Formula  System  Functional  Remark  Result
adsorbate-free Cu (111) facet  C atom (bonded to 2 H, C and S) of intact adsorbed BuSH, adsorbed at an areal density of 1.14/nm²  r2SCAN+rVV10  -  length of the shortest carbon–hydrogen bond 1.09 Å; longest C–H bond length 1.10 Å; bonded C–C distance 1.52 Å; bonded C–S distance 1.84 Å; vertical distance above the highest heavy atom of the adsorbate-free surface 3.1 Å
Si(100)-(2×1), with one OH and one H on each dimer, and every OH on the same side of the row  C atom (in C12H33HfN4; bonded to 3 H and C; C-C 1.51 Å) of reacted Hf(NEtMe)4 (turned into C12H33HfN4 (with H from the slab, on O)), coverage 0.42 per nm²  r2SCAN+rVV10  other products may be lower  length of the shortest carbon–hydrogen bond 1.09 Å; longest C–H bond length 1.10 Å; vertical distance above the highest heavy atom of the adsorbate-free surface 2.2 Å
bare RuAl(110)  C atom (bonded to 3 H and O; C-O 1.40 Å) of intact adsorbed Ti(OMe)4, coverage 1.00 per nm²  r2SCAN+rVV10  -  length of the shortest carbon–hydrogen bond 1.09 Å; longest C–H bond length 1.13 Å; vertical distance above the highest heavy atom of the adsorbate-free surface 2.7 Å
α-cristobalite SiO2(101) with 4.9 single silanols per nm²  C atom (in C10H24MoN3; bonded to 3 H and N; one of 2 alike) of the adsorbed product of the step O-H* + Mo(NtBu)2(NMe2)2 → O-Mo(NtBu)2(NMe2)* + HNMe2, coverage 0.61 per nm²  r2SCAN+rVV10  the product may have lower forms  length of the shortest carbon–hydrogen bond 1.09 Å; longest C–H bond length 1.10 Å; bonded C–N distance 1.45 Å; vertical distance above the highest heavy atom of the adsorbate-free surface 2.7 Å
adsorbate-free Ru (0001) facet  C atom (in C2H5; bonded to 3 H and C; one of 2 alike) of reacted GaEt3 (split into C2H5Ga (on Ru) and 2 × C2H5 (on Ru)), adsorbed at an areal density of 0.99/nm²  r2SCAN+rVV10  other products may be lower  length of the shortest carbon–hydrogen bond 1.09 Å; longest C–H bond length 1.10 Å; bonded C–C distance 1.54 Å; vertical distance above the highest heavy atom of the adsorbate-free surface 3.0 Å
pristine (001) facet of C54-type TiSi2  C atom (bonded to 3 H and N; one of 6 alike) of intact adsorbed HfCp(NMe2)3, adsorbed at an areal density of 0.64/nm²  r2SCAN+rVV10  the thin slab distorts; the surface is metastable, as it has a lower form; partly dissociated, with a bond stretched by over 18%  length of the shortest carbon–hydrogen bond 1.08 Å; longest C–H bond length 1.10 Å; bonded C–N distance 1.45 Å; vertical distance above the highest heavy atom of the adsorbate-free surface 5.4 Å
Si-terminated bare CoSi2(111) surface (outermost trilayer Si-Co-Si)  C atom (in C8H24N4Ta; bonded to 3 H and N; one of 8 alike) of reacted Ta(NMe2)5 (split into C8H24N4Ta (on Co and Si) and C2H6N (on Si)), adsorbed at an areal density of 0.91/nm²  r2SCAN+rVV10  other products may be lower  length of the shortest carbon–hydrogen bond 1.09 Å; longest C–H bond length 1.10 Å; bonded C–N distance 1.47 Å; vertical distance above the highest heavy atom of the adsorbate-free surface 2.5 Å
AlN(10-10), with one NH2 on each top Al and one H on each top N  C atom (in CH3AlCl; bonded to 3 H and Al) of the adsorbed product of the step N-H* + AlMe2Cl → N-AlMeCl* + CH4, coverage 1.08 per nm²  r2SCAN+rVV10  the product may have lower forms  length of the shortest carbon–hydrogen bond 1.09 Å; longest C–H bond length 1.10 Å; bonded C–Al distance 1.97 Å; vertical distance above the highest heavy atom of the adsorbate-free surface 1.4 Å